DFT results

| formula | system | functional | remark | ⁶⁷Zn quadrupolar coupling constant C_Q [MHz] |
|---|---|---|---|---|
| low-density a-InGaZnO$_{4}$ model with ρ = 5.53 g·cm⁻³ | Zn atom (bonded to 3 O; to 4 O without the defect; 2.94 Å from the defect) at interstitial H (charge -1; as a hydroxyl; nearest metals Ga at 2.3 Å, Zn at 2.6 Å, In at 2.8 Å, In at 2.8 Å and Zn at 2.9 Å) | HSE06 on r2SCAN geometries | such values missed their lab check; a learned potential made the glass; it may ionize in a larger cell; metals trap two of the electrons, and in HSE06 such forms are almost never as stable as charge +1; includes a lasting rearrangement of the glass | 59.1 |